Simulation summary

We ran HSE12 on Ti3InN2 in P63/mmc and found that its density of states within about 0.4 eV of the Fermi level is 0.389 states/eV per atom. We ran DFT (PBEsol) on a neutral V_N center in AlMo2N in P63/mmc (32-atom cell) and found that its density of states within about 0.4 eV of the Fermi level is 0.683 states/eV per atom. When Cd substituting for Si in Fe2Si in P-3m1 (1 in 12) is calculated with DFT (PBEsol), the density of states within about 0.4 eV of the Fermi level is 0.773 states/eV per atom, the spin polarisation near the Fermi level is 19.72 %, the net spin moment of the cell is 23.27 μB and the largest spin moment on one atom is 2.496 μB. When a neutral V_As center (site 2 of 3) in La4As3Se in P2/c (32-atom cell) is calculated with DFT (r2SCAN), the density of states within about 0.4 eV of the Fermi level is 0.374 states/eV per atom. We ran DFT (r2SCAN) on In substituting for Zn in Ca3Ni7Zn2 in C2/m (1 in 6) and found that its density of states within about 0.4 eV of the Fermi level is 0.741 states/eV per atom. We ran GAM on Li substituting for Ag (12-fold site) in YAg8Al4 in C2/m (1 in 16) and found that its density of states within about 0.4 eV of the Fermi level is 0.325 states/eV per atom. We ran DFT (r2SCAN) on a neutral Bi vacancy (site 1 of 2) in NaRuBi2O6 in R3 (30-atom cell) and found that its density of states within about 0.4 eV of the Fermi level is 0.495 states/eV per atom. When Pt2B in P63/mmc is calculated with WC, the density of states within about 0.4 eV of the Fermi level is 0.510 states/eV per atom. We ran DFT (PBEsol) on a Mn_V center in VTi3C2 in P63/mmc (1 in 8) (remark: doubtful: the cells may differ in a second way, such as a distortion that only some of them made, so their differences needn't come from the stated change) and found that its density of states within about 0.4 eV of the Fermi level is 0.682 states/eV per atom. We ran BEEF-vdW on a neutral Pu_Ni center in Ni2PuSi2 in I4/mmm (40-atom cell) and found that its density of states within about 0.4 eV of the Fermi level is 1.513 states/eV per atom, its spin polarisation near the Fermi level is 9.02 %, its net spin moment of the cell is 5.009 μB and its largest spin moment on one atom is 5.061 μB. We ran hybrid DFT (HSE06) on Sr3InO in Pm-3m and found that its density of states within about 0.4 eV of the Fermi level is 0.537 states/eV per atom. We ran HSEsol on a neutral V_In center (site 3 of 5) in ordered BaIn3.5Al0.5 in P-4m2 (30-atom cell) and found that its density of states within about 0.4 eV of the Fermi level is 0.300 states/eV per atom. When a neutral V_Pt center (3-fold site) in Pt4Ca3Si2 in C2/m (27-atom cell) is calculated with r2SCAN+SOC, the density of states within about 0.4 eV of the Fermi level is 0.453 states/eV per atom. We ran HISS on a neutral V_Sr center in BiPd2Sr in R-3m (32-atom cell) and found that its density of states within about 0.4 eV of the Fermi level is 0.387 states/eV per atom. When a neutral Sc vacancy (site 1 of 2) in Sc6O5 in C2/m (33-atom cell) is calculated with hybrid DFT (HSE06), the density of states within about 0.4 eV of the Fermi level is 0.360 states/eV per atom. We ran DFT (r2SCAN) on a neutral C_i center in MoHfSi in Pnma (24-atom cell) and found that its density of states within about 0.4 eV of the Fermi level is 0.449 states/eV per atom. When a neutral Pt_Co center (site 1 of 2) in PtCo6Ir in P-6m2 (24-atom cell) is calculated with DFT (PBEsol), the density of states within about 0.4 eV of the Fermi level is 1.097 states/eV per atom, the spin polarisation near the Fermi level is -15.87 %, the net spin moment of the cell is 30.54 μB and the largest spin moment on one atom is 1.688 μB. We ran DFT (PBEsol) on a neutral Vac_V center in ZnV2N in P63/mmc (32-atom cell) and found that its density of states within about 0.4 eV of the Fermi level is 0.644 states/eV per atom. When Ru substituting for Rh in WRh3 in P63/mmc (1 in 18) is calculated with hybrid DFT (HSE06), the density of states within about 0.4 eV of the Fermi level is 0.513 states/eV per atom. We ran DFT (PBEsol) on a W_Ta center in ZnPd9Ta2 in P4/mmm (1 in 8) and found that its density of states within about 0.4 eV of the Fermi level is 0.508 states/eV per atom. We ran DFT (r2SCAN) on Au2Pt in I4/mmm and found that its density of states within about 0.4 eV of the Fermi level is 0.432 states/eV per atom. When a neutral V_Sc center (next to 1 Ni, 6 Sc and 7 Zn) in Zn5NiSc6 in Cmmm (36-atom cell) is calculated with HISS, the density of states within about 0.4 eV of the Fermi level is 0.477 states/eV per atom. When a neutral V_Cu center in CuPt3Ca2 in R-3m (24-atom cell) is calculated with TM, the density of states within about 0.4 eV of the Fermi level is 0.508 states/eV per atom. When a Ni_Pd center in CuAg3Pd4 in C2/m (1 in 16) is calculated with DFT (r2SCAN), the density of states within about 0.4 eV of the Fermi level is 0.598 states/eV per atom.